DFT results

atomic Ru adsorbed on Ru(0001) precovered with 5.9 I per nm², 1.02 nm² cell / RPBE//rev-vdW-DF2 (remark: the same calculation in rev-vdW-DF2 missed its lab check on clean surfaces) / formation energy referenced to solid Ru 1.40 eV / coverage-induced change in adsorption energy from the clean surface (positive if weaker) 0.17 eV
substitutional fluorine impurity (F_O) in low-density (4.75 g cm⁻³) amorphous InGaZnO4, n-type limit (EF at the CBM), chemical potentials set by ½F2 and ½O2, original first shell of the O site: Ga at 1.86 Å, Zn at 1.96, 2.00 and 2.07 Å / DD-PBE0 (remark: a learned potential made the glass; not checked against measurements; one site in one model) / formation energy at charge +1 0.38 eV / formation energy at charge -1 0.10 eV